AlAu3Pd in C2/m by DFT-LDA -> density of states N(E) averaged over approximately E_F ± 0.4 eV 0.305 states/eV per atom
Al8Ca3Y in P3m1, substitutional Sn impurity at the Al site (Sn(Al)) (site 3 of 4), substitution level 1/24 by GGA-PBEsol -> density of states N(E) averaged over approximately E_F ± 0.4 eV 0.526 states/eV per atom
Te3V2 in R-3c by DFT-LDA -> density of states N(E) averaged over approximately E_F ± 0.4 eV 0.759 states/eV per atom, highest spin moment of any atom 1.797 μ_B
Ni3Pt4V in I4/mmm by GGA-PBEsol -> density of states N(E) averaged over approximately E_F ± 0.4 eV 1.293 states/eV per atom, spin polarization around the Fermi energy -16.10 %, highest spin moment of any atom 0.406 μ_B